cubic InP (F4̄3m, no. 216) by GGA-PBEsol → calculated minimum direct energy gap 0.349 eV [experiment: band gap 1.34 eV (298 K)]
LaZrNO₂ (Pmma, no. 51), 2.5 GPa by GGA-PBEsol → V/N 14 Å3/atom